compound; symmetry; system; method; result
SnCd3STe3; Pm; on the lattice of SnGe3STe3; DFT (r2SCAN); lowest optical phonon at the zone centre (negative if imaginary) 34.86 cm⁻¹
ordered In0.5Ga0.5P0.5As0.5; P3m1; +1.6% biaxial strain in the (10-10) plane, other dimensions held; r2SCANh; calculated smallest direct gap 0.726 eV
HfAuCu4; F-43m; at 4 GPa; MS-B86bl; volume 13 Å³/atom
BeAg2SiS4; I-4; -; r2SCAN+SOC; volume 19 Å³/atom